Calculated properties

The (C_O–W_Hf) defect complex in monoclinic hafnium oxide [P21/c, no. 14] (charge -1, at a 4-fold site of O, C1 symmetry) was studied in PBEsol at r2SCAN's lattice, where its C-W bond distance at the defect site equals 1.873 Å. Within rev-vdW-DF2, substitutional Al at a site 5.4 Å below the Cu(100) surface (remark: this method missed its lab check on pure metals) is found to have a substitution energy E_sub (Al on the Cu site, elemental solid reference states) of -0.71 eV. the aqueous half-reaction [MoOF4(OH)]⁻ + e⁻ ⇌ [MoOF4(OH)]²⁻ was studied in r2SCAN-D4/SMD//B3LYP-D4 with no outer waters and a literature proton hydration energy (remark: the same calculation in ωB97M-V/SMD missed its lab check; the method's mean absolute error on like measurements is 0.26 V), where its E°_red (vs. SHE) equals -0.21 V. Within CCSD(T)//ωB97X-D3(BJ), dissociative electron attachment to gas-phase NbOBr3 yielding O⁻ and NbBr3 (remark: not checked against measurements; some of this molecule's thresholds have a large triples correction) is found to have a thermodynamic energy threshold E_thr at 0 K of 6.25 eV. Within r2SCAN + T-matrix and Boltzmann transport, the As_N defect in 2H-aluminum nitride (neutral, 1e20 defects/cm³) (remark: this method missed its lab check) is found to have a 300 K lattice thermal conductivity k⊥c of 135 W m-1 K-1 and a lattice contribution to the thermal conductivity in the c direction at 300 K of 134 W m-1 K-1. Within DD-RSH-CAM, the P_i defect in hafnon (hafnium silicate) is found to have a nearest-neighbor P-O distance (charge state +5) of 1.48 Å, a nearest-neighbor P-O distance (charge state +3) of 1.53 Å, a nearest-neighbor P-O distance (charge state +1) of 1.58 Å, a nearest-neighbor P-O distance (charge state -1) of 1.84 Å, a nearest-neighbor P-Si distance (charge state -3) of 2.13 Å and a nearest-neighbor P-Si distance (charge state -5) of 2.12 Å. The etch step (*Si)Si(OH)3 + H2O(g) + H2O(g) → *SiH + H2O(g) + Si(OH)4(g) (H2O breaking the last Si-Si back bond, with a second H2O as the proton's relay; once the site has reacted with 2 H2O) on Si(111), with one H on each top Si atom (1.15 nm² cell) was studied in transition-state theory on HSE06-D3(BJ)//r2SCAN+rVV10 with a ωB97M-V cluster correction (remark: r2SCAN+rVV10 missed its lab check on barriers), where its log10 of the rate constant of crossing the barrier in s⁻¹ (from an intermediate, 25 °C) equals -11.9, its log10 of the rate constant of crossing the barrier in s⁻¹ (from an intermediate, 250 °C) equals -2.2 and its log10 of the rate constant of crossing the barrier in s⁻¹ (from an intermediate, 600 °C) equals 3.0. Within r2SCAN+rVV10//rev-vdW-DF2, Me-amd* + H2O2* → HMe-amd* + OOH* on the Ir(111) surface (HMe-amd: N,N'-dimethylacetamidine, Me-amd: N,N'-dimethylacetamidinate) (remark: the same calculation in rev-vdW-DF2 missed its lab check; the top lies below the separated reactants or products) is found to have an activation energy relative to the separately adsorbed reactants of 0.05 eV. the gas-phase dissociation HfCp2F2⁺ → HfCpF2 + Cp⁺ was studied in ωB97M-V//ωB97X-D3(BJ) (remark: not checked against measurements), where its ΔE of dissociation at 0 K equals 3.98 eV. Within r2SCAN+rVV10 with HSE06 band edges, the Ni_i defect in zinc-blende indium phosphide [F-43m, no. 216] (remark: a lower state may be missing; such peaks were too low in GaN) is found to have an emission maximum assuming radiative electron capture by a center of charge +1 of 0.60 eV. Within r2SCAN+rVV10, the etch step (*Ge)(*GeH)(*Si)SiH + H2O(g) → (*Ge)(*GeH)(*Si)Si(OH) + H2(g) (H2O replacing H) on Si0.5Ge0.5(100)-(2×1), with one H on each dimer atom (at a site where one Si atom starts bonded to H at 1.49, Si at 2.36, Ge at 2.40, Ge at 2.45 Å, 1.22 nm² cell) (remark: not checked against measurements; one random arrangement of the alloy) is found to have an adsorption energy E_ads prior to reaction, with negative values for exothermic adsorption of -0.25 eV, an energy of the separated products relative to the separated reactants of -0.62 eV, an energy of the adsorbed products relative to the separated reactants, before desorption of -0.68 eV and a product desorption energy of 0.06 eV. Within a collision-limit estimate on ωB97M-V//PBE0-D3(BJ) with Lindemann falloff, the gas-phase reaction CH2C(NH2)NH2 → CH2CNH2 + NH2 (remark: not checked against measurements) is found to have a log10 of an upper bound on the rate constant in s⁻¹ at 300 °C, in 100 Pa of N2 of -19.2.